Q: What does HSE06 give for a PdSiSe3(100) slab (C2/m) (Se-terminated, with Se and Pd beneath, from the bulk band edges)?
A: The ionization potential is 6.15 eV.